Simulation summary

Within rev-vdW-DF2, Si* + NbF5* → SiF* + NbF4* on Si-terminated NbSi2(10-12) is found to have a Nb-F distance in the transition state (breaking bond) of 2.02 Å, a F-Si distance in the transition state (forming bond) of 2.27 Å, a magnitude of the transition state's imaginary frequency (rigid slab) of 132 cm-1, a net Bader charge on the adsorbate in the transition state of -1.17 e and a zero-point correction to the forward barrier of -0.02 eV.